Calculated properties

According to HSE, AuCuAl2Se4 (I-4) ([100], [001] shear strain component = +1.12%) has a calculated smallest direct gap of 1.757 eV, an energy relative to the unstrained cell of 0.274 meV/atom and a shear stress of 0.341 GPa. At the TASK level, Ca3Cu2Zn2P4 (P-3m1) (-1.5% uniaxial strain along [0001]) shows a calculated band gap of 0.68 eV. At the GGA-PBEsol level, Rb2LuGaBr6 (R-3) shows a formation energy of -1.68 eV/atom. At the r²SCAN level, SrAu3Ag2 (P6/mmm) shows a resistivity at 300 K of 14.8 μΩ cm. At the PET-OMAD-S (machine-learned potential) level, LiAgSc2Te4 (I-4) shows a lowest optical phonon at the zone centre (negative if imaginary) of 34.52 cm⁻¹. At the r²SCAN0 level, chalcostibite CuSbS2 (-1.5% (001) biaxial strain, out-of-plane dimension fixed) shows a calculated smallest direct gap of 2.579 eV. In the lab, unstrained CuSbS2 (Pnma) shows a smallest direct gap of 1.6 eV (300 K, optical absorption). According to EAM (force field), AgCu8 (I4/mmm) (+2.4% biaxial strain in the (001) plane) has an energy relative to the unstrained cell of 4.411 meV/atom and a mean in-plane stress, positive in tension of 2.237 GPa. According to GGA-PBEsol, LiIBr2 (P63/mmc) (remark: doubtful) has a static dielectric constant of 12.3.